Calculated properties

PBEsol on r²SCAN geometries run on molybdenum disilicide (space group I4/mmm, no. 139), rhodium interstitial (Rh_i) (remark: not checked against measurements; may not be converged with the cell's size) finished: dissolution energy of Rh, referenced to bulk Rh = 3.82 eV
r²SCAN on HSE06 geometries run on hafnon (hafnium silicate), phosphorus at the silicon position next to yttrium at the hafnium position (PSi–YHf), charge +1, spin 1/2, about Cs symmetry, nucleus: Si with 4 O at 1.59 to 1.69 Å, 1.69 Å from the atom with the most spin (remark: the isotropic part lacks core polarization) finished: isotropic hyperfine interaction with the ²⁹Si nucleus = 22.1 MHz, anisotropic HF interaction constant b for ²⁹Si (defined by A∥ = a + 2b) = 0.58 MHz
optB86b-vdW on r²SCAN geometries run on WC (space group P-6m2), Ca migration by the vacancy mechanism, on W's site, paired with a vacancy of W (remark: not checked against measurements; may not be converged with the cell's size) finished: binding energy of the solute–vacancy pair (positive values mean binding) = 1.43 eV
rev-vdW-DF2 run on SiHI2 adsorbed on Si-terminated Mo3Si(110) precovered with 5.9 I per nm², supercell area of 1.35 nm² (remark: this method missed its lab check on clean surfaces; the layer rearranges into a higher form than its reference, and a lower one may exist; an adsorbed state may be short-lived) finished: coverage-induced change in adsorption energy from the clean surface (positive if weaker) = 2.22 eV